Computed values

1. GaN with an amorphous Zn0.7Zr0.3O1.3 overlayer: dielectric-dependent PBE0 (remark: a learned potential made the glass) computed forbidden gap width of the dielectric 4.202 eV
2. amorphous Si0.9Ta0.1O1.25N0.53 on 4H-SiC: dielectric-dependent PBE0 (remark: a learned potential made the glass) computed forbidden gap width of the dielectric 6.522 eV